First-principles data

La2SiN3 (Cmce) by r²SCAN → ΔH_f -1.51 eV per atom
Li4Cr3Ti3V2O16 (Cm) by r²SCAN → ΔH_f -2.74 eV per atom
Cu4AuZn (C2/m) by r²SCAN → ΔH_f -0.07 eV per atom
SrGaGe (P63/mmc) by r²SCAN → ΔH_f -0.64 eV per atom